{"formula": "α-ThSi2-type LaSi2", "case": "(100) surface, 10.7 Å thick", "xc": "r2SCAN+SOC", "remark": "doubtful: it includes the strain energy of another functional's geometry", "surface energy [J/m²]": 1.10}
{"formula": "Mg2Zn", "sg": "P-62m", "case": "(10-10) surface, 4.6 Å film", "xc": "PBE", "surface energy [J/m²]": 0.76}
{"formula": "VO2(B)", "sg": "C2/m", "case": "(001) surface, 6.2 Å film", "xc": "PET-OMat-S (machine-learned potential)", "surface energy [J/m²]": 0.59}
{"formula": "Cd4SeTe3", "sg": "R3m", "case": "(11-20) surface, 11.5 Å thick", "xc": "PBE", "surface energy [J/m²]": 0.20}